First-principles data

| formula | symmetry | case | functional | defect formation enthalpy ΔHf [eV] |
|---|---|---|---|---|
| Co₃Cu₂ | Cm | neutral Nᵢ, 30-atom cell, Cu-rich | PET-OMat-S (machine-learned potential) | 0.16 |